Ce$_2$LaO$_8$U (space group No. 47) by r²SCAN+U → distance to the next valence band of its spin 1.19 eV
Na3MnCr3O8 (space group R-3m) by r²SCAN+U → distance to the next valence band of its spin 0.05 eV
BrCl$_6$Ru (space group No. 15) by r²SCAN+rVV10 → distance to the next valence band of its spin 0.00 eV
At$_2$Gd$_2$Sn (space group No. 164) by r²SCAN+rVV10 → distance to the next valence band of its spin 0.00 eV
CrP3O9 (space group P21/c) by r²SCAN+U → distance to the next valence band of its spin 0.02 eV
BaGdAgS3 (space group Cmcm) by r²SCAN+rVV10 → distance to the next valence band of its spin 0.03 eV
Cm2WN4 (space group Fddd) by DFT (r2SCAN) → distance to the next valence band of its spin 0.00 eV
SrBiIn2O6 (space group R3) by DFT (r2SCAN) → distance to the next valence band of its spin 0.95 eV
BaCo$_4$O$_{12}$Sr$_3$ (space group No. 1) by r²SCAN+U → distance to the next valence band of its spin 0.01 eV
La$_2$LiNpS$_6$ (space group No. 14) by DFT (r2SCAN) → distance to the next valence band of its spin 0.00 eV
RbTlFe2I8 (space group C2/m) by r²SCAN+U+rVV10 → distance to the next valence band of its spin 0.00 eV
Ba$_4$MgO$_{12}$U$_3$ (space group No. 12) by r²SCAN+U → distance to the next valence band of its spin 0.00 eV, distance to the valence top of the other spin 2.56 eV
Ge$_4$MnO$_{12}$Y$_2$ (space group No. 67) by r²SCAN+U → distance to the next valence band of its spin 1.18 eV
HO$_6$OsRa$_2$ (space group No. 8) by DFT (r2SCAN) → distance to the next valence band of its spin 1.55 eV
CuO$_8$Se$_2$Sr (space group No. 2) by DFT (r2SCAN) → distance to the next valence band of its spin 0.54 eV
Cl$_3$LiMn (space group No. 148) by r²SCAN+U → distance to the next valence band of its spin 0.00 eV